Q: What does SOGGA give for PtCo<sub>5</sub>Al<sub>6</sub> in #65 (P = 8 GPa)?
A: The volume per atom is 11.3 Å^3/atom.

Q: What does DD-r2SCANH give for KP<sub>3</sub>O<sub>8</sub> in #12?
A: The theoretical E<sub>g</sub> is 9.43 eV.

Task: estimate the r2SCAN-L result for HfSi2 in P6222 (on the lattice of TiSi2).
Answer: electronic density of states near the Fermi level (within about 0.2 eV) 0.308 states/eV per atom

Q: What does DFT-PBEsol give for Ag2ZnCl4 in C2?
A: The lattice constant a is 7.905 angstrom, the b-axis length is 11.05 angstrom, the c-axis length is 5.592 angstrom, the density ρ is 4.065 g/cm3 and the average nearest-neighbor distance is 2.348 angstrom.

Task: estimate the WC result for SnTe in Pm-3m.
Answer: enthalpy of formation -0.10 eV/atom
When SnTe (Fm-3m) is measured, the formation enthalpy is -61.9 kJ/mol, or -0.321 eV/atom (298.15 K).

Q: What does TASK give for InPbIO<sub>6</sub> in #149?
A: The hole effective mass (harmonic mean over directions) is 0.732 m0.

Q: What does WC give for Pb₂CoWO₆ in C2/m, No. 12?
A: The net spin moment is 0.30 μB per atom.

Task: estimate the DFT-HSE06 result for Ga<sub>2</sub>S<sub>3</sub> in #109.
Answer: lattice constant a 6.786 angstrom, c-axis length 10.71 angstrom, density ρ 3.174 g/cm3, average nearest-neighbor distance 2.248 angstrom, shortest bond length from S to its first coordination sphere 2.219 angstrom and largest S–ligand distance in the first coordination shell 2.342 angstrom
Experiment gives Ga2S3 (β) a density of 3.63 g/cm³ (300 K).

Task: estimate the DFT-PBEsol result for Sn<sub>2</sub>Sb<sub>2</sub>Te<sub>3</sub>S<sub>2</sub> in #8 ((100)-plane biaxial strain: -4.5%).
Answer: volume per atom 27.5 Å^3/atom

Task: estimate the HSE06+D3 result for C<sub>2</sub>H<sub>6</sub>Cd in #14 (sheared by +4.5% between the [010] and [100] axes).
Answer: average nearest-neighbor distance 1.207 angstrom, shortest bond length from Cd to its first coordination sphere 2.128 angstrom and largest Cd–ligand distance in the first coordination shell 2.137 angstrom

Task: estimate the r2SCAN+D3(BJ) result for ZrPtS<sub>4</sub> in #2.
Answer: electron band mass 1.02 m0

Task: estimate the SCAN result for CuSi in #194.
Answer: ⟨v<sub>F</sub>⟩ 8.251 10⁵ m/s